Relaxed structures from a DFT study of these cases:
- a Si dangling bond (backed by two Si and one Ge) with added NH2 near the interface of HfO2/SiO2 on Si0.75Ge0.25(001) strained to Si
- a Si dangling bond (backed by two Si and one Ge) near the interface of HfO2/SiO2 on Si0.75Ge0.25(001) strained to Si

They can include metastable forms and reference structures, such as a clean host or a free molecule. Learned potentials proposed many of the starting structures, and made any amorphous part.

A periodic cell (Ge22H5Hf33NO130Si100), relaxed in HSE06:
291
Lattice="10.8885 0 0 0 10.8885 0 1.0626 -0.3853 38.1647" pbc="T T T"
O 2.842 2.755 0.104
Si 4.045 3.851 0.24
O 8.312 8.131 0.154
Si 9.476 9.263 0.218
Si 1.596 1.738 0.343
Si 1.997 7.06 0.302
Si 4.066 9.387 0.294
Si 7.203 6.98 0.416
Si 7.495 1.795 0.508
Si 9.13 3.559 0.509
Si 0.243 8.132 1.513
Si 8.511 0.043 1.646
Ge 2.825 0.051 1.561
Si 5.671 2.767 1.627
Si 3.065 5.502 1.643
Ge 5.582 8.175 1.643
Ge 8.297 5.384 1.749
Ge 0.061 2.745 1.775
Si 4.291 1.369 2.953
Ge 1.552 4.208 3.001
Si 9.807 6.783 2.97
Si 1.514 9.515 2.983
Ge 7.014 9.609 2.979
Si 6.908 4.085 3.147
Si 4.329 6.796 3.119
Si 9.76 1.284 3.184
Si 5.608 0.036 4.382
Ge 2.925 2.732 4.362
Si 8.341 2.707 4.431
Si 0.196 5.5 4.441
Si 2.907 8.192 4.375
Ge 8.398 8.152 4.352
Si 5.643 5.466 4.523
Si 0.253 10.835 4.478
Si 1.582 1.362 5.807
Si 6.97 1.363 5.756
Si 4.25 4.099 5.789
Si 9.728 4.089 5.781
Si 1.56 6.848 5.757
Si 7.036 6.825 5.827
Si 4.279 9.542 5.771
Si 9.735 9.513 5.778
Ge 8.35 -0.002 7.137
Ge 5.604 2.711 7.146
Si 2.96 0.037 7.165
Si 0.202 2.726 7.158
Ge 2.898 5.476 7.163
Si 8.404 5.466 7.17
Ge 11.062 8.14 7.172
Si 5.65 8.189 7.164
Si 9.732 1.365 8.525
Si 1.534 4.097 8.547
Ge 6.992 4.115 8.54
Si 4.311 6.815 8.542
Ge 1.563 9.562 8.541
Si 4.285 1.363 8.586
Si 9.716 6.791 8.599
Si 7 9.53 8.559
Si 5.683 0.02 9.93
Si 11.029 -0.004 9.908
Ge 8.351 2.692 9.947
Si 2.939 2.786 9.896
Si 11.089 5.439 9.945
Si 5.623 5.465 9.939
Si 8.351 8.178 9.936
Ge 2.956 8.169 9.953
Si 1.547 1.387 11.128
Si 4.301 4.107 11.346
Si 9.695 4.107 11.279
Si 1.553 6.798 11.321
Si 6.974 6.827 11.279
Si 9.684 9.538 11.342
Si 4.366 9.556 11.284
Si 6.991 1.335 11.394
Ge 2.955 0.102 12.507
Ge 11.047 2.649 12.539
Si 2.971 5.525 12.692
Ge 8.324 5.471 12.681
Ge 5.672 8.184 12.745
Si 11.08 8.171 12.666
Si 8.326 -0.036 12.791
Si 5.643 2.721 12.75
Ge 1.559 4.061 13.874
Si 1.629 9.581 13.857
Si 4.297 1.311 14.078
Si 9.756 1.308 14.058
Si 6.971 4.095 14.139
Si 9.733 6.841 14.067
Si 4.227 6.897 14.179
Ge 7.026 9.514 14.346
Si 2.641 2.487 15.216
Si 10.903 5.198 15.213
Si 0.54 0.167 15.281
Si 8.693 2.962 15.303
Si 3.241 8.756 15.324
Si 5.839 5.747 15.437
Si 5.052 10.382 15.427
Si 8.246 7.821 15.621
O 1.568 1.36 15.716
O 9.796 4.093 15.772
O 7.063 6.734 15.873
H 0.769 5.801 16.33
O 3.05 3.286 16.57
O 8.152 2.204 16.651
O 11.184 10.246 16.694
O 2.469 8.654 16.806
O 5.132 5.379 16.861
O 8.899 8.057 17.116
N 5.33 10.651 17.095
H 6.178 0.182 17.44
H 4.558 -0.06 17.716
Si 1.273 9.364 17.66
Si 2.59 3.375 18.111
O 6.476 3.537 18.088
Si 7.868 2.719 18.156
O 1.072 3.976 18.238
O 10.048 5.912 18.173
Si 5.315 4.644 18.275
Si 9.792 7.499 18.357
O 11.219 8.259 18.369
O 9.232 3.469 18.638
O 2.673 1.899 18.743
O 3.826 4.208 18.777
Si 10.509 4.488 18.809
O 1.969 10.271 18.812
O 7.478 1.473 19.092
O 5.934 5.574 19.449
Si 2.049 0.753 19.676
O 9.021 7.748 19.79
O 11.434 1.255 20.041
O 6.66 10.084 20.139
Si 7.527 0.553 20.412
O 10.717 4.713 20.383
O 9.115 0.257 20.626
O 2.912 0.573 21.022
Si 6.373 5.187 20.961
Si 10.385 1.028 21.222
O 7.814 4.532 21.241
Si 9.193 7.984 21.387
Hf 5.991 8.792 21.45
O 5.268 4.164 21.595
O 6.368 6.657 21.665
O 7.05 1.233 21.786
O 3.239 5.763 21.831
O 10.348 8.946 21.783
Hf 9.703 4.462 21.989
O 4.149 8.23 22.045
O 10.03 2.411 22.063
O 9.309 6.571 22.231
O 7.843 8.554 22.197
O 2.843 3.15 22.329
O 1.553 7.711 22.311
Si 3.877 4.372 22.354
O 11.047 0.28 22.497
Si 3.011 7.192 22.534
O 5.418 10.254 22.733
Hf 3.123 1.039 22.934
O 11.269 4.806 23.312
Hf 0.695 9.237 23.294
O 2.592 9.961 23.443
Hf 7.568 6.634 23.487
Hf 6.571 0.851 23.679
O 4.879 1.933 23.73
O 1.579 1.824 23.885
O 3.832 4.602 24.009
O 6.462 5.008 23.987
Hf 10.431 1.545 24.116
O 8.846 4.864 24.106
O 8.399 1.982 24.161
O 3.343 7.212 24.206
O 5.873 7.606 24.211
Hf 1.836 3.834 24.339
Hf 4.441 9.194 24.285
O 11.456 7.829 24.822
Hf 10.417 6.033 24.891
O 8.72 7.438 24.944
O 10.635 10.612 24.896
O 6.213 10.157 25.052
O 3.704 0.332 25.229
Hf 7.49 3.607 25.177
Hf 5.034 5.916 25.152
O 10.997 3.065 25.421
O 1.368 5.485 25.617
O 6.565 1.678 25.681
Hf 4.528 2.186 25.866
O 2.706 3.007 26.053
O 5.576 4.006 26.093
Hf 2.15 7.315 26.172
O 3.703 8.774 26.184
O 6.692 6.265 26.491
O 3.747 6.024 26.67
O 8.604 9.764 26.68
O 9.78 5.994 26.767
Hf 6.82 -0.248 26.913
Hf 8.295 7.576 26.944
O 1.452 0.77 27.019
O 1.276 9.118 27.034
Hf 10.522 10.424 26.951
O 7.978 3.75 27.071
Hf 3.014 10.468 27.073
O 9.924 1.452 27.203
Hf 0.932 2.708 27.322
O 4.687 0.896 27.507
O 6.5 8.821 27.722
Hf 6.505 4.915 28.059
O 1.937 6.898 28.228
O 9.969 7.929 28.182
O 7.255 1.137 28.339
O 10.38 3.91 28.361
Hf 8.867 2.493 28.541
O 2.236 3.781 28.481
O 4.903 3.677 28.631
Hf 3.373 5.464 28.654
O 8.019 6.17 28.707
Hf 9.952 5.853 28.908
O 5.212 6.394 29.006
O 2.767 9.713 29.035
O 10.617 10.323 29.029
Hf 0.826 8.505 29.138
Hf 5.591 1.878 29.363
O 0.916 1.863 29.519
O 7.293 3.46 29.57
Hf 5.764 8.331 29.552
O 5.401 10.481 29.809
O 3.726 1.504 30.057
O 11.06 6.93 30.272
O 9.262 1.863 30.427
Hf 2.352 2.965 30.363
O 2.89 5.099 30.537
O 7.375 8.211 30.536
Hf 10.888 0.479 30.743
Hf 3.606 10.362 30.684
O 9.539 4.639 30.916
O 0.896 9.35 31.045
O 4.411 8.478 31.057
O 5.851 2.487 31.405
Hf 7.925 3.232 31.561
O 1.942 0.838 31.76
O 1.061 3.678 31.825
Si 10.58 4.485 32.13
Si 7.712 8.401 32.101
O 3.508 3.38 32.221
O 7.071 4.914 32.246
Hf 11.159 7.856 32.305
O 9.877 0.09 32.437
O 2.396 7.205 32.421
O 9.17 7.838 32.357
O 7.465 9.944 32.483
Hf 2.515 5.179 32.619
Si 4.826 2.59 32.674
O 7.813 1.697 32.794
O 11.24 5.802 32.775
O 6.507 7.582 32.916
O 3.21 9.832 32.86
O 4.247 1.11 33.036
Si 8.41 0.239 33.088
O 4.731 5.946 33.103
Hf 4.054 7.945 33.125
Si 2.739 0.465 33.15
O 9.772 3.575 33.238
Si 6.379 5.933 33.253
O 5.424 3.299 34.013
O 11.183 8.703 34.099
O 1.917 0.775 34.465
O 2.441 5.192 34.578
O 8.264 0.055 34.709
O 7.186 5.835 34.665
Si 9.982 3.418 34.897
O 3.419 7.599 34.979
O 11.508 2.87 35.24
O 8.795 2.483 35.426
O 9.626 4.892 35.438
O 9.263 7.446 35.411
O 3.484 2.515 35.495
Si 5.108 2.773 35.54
Si 10.756 8.121 35.532
Si 1.953 1.94 35.6
Si 8.485 6.045 35.629
Si 2.443 6.438 35.602
Si 7.805 1.225 35.721
O 6.195 1.55 35.663
O 11.827 6.967 35.883
O 5.439 3.758 36.798
O 10.811 9.187 36.786
O 1.865 1.242 37.055
O 2.846 5.864 37.071
O 7.866 5.976 37.125
O 8.112 0.766 37.228
H 5.782 9.575 37.254
H 10.681 3.605 37.352
O 4.009 7.912 37.987
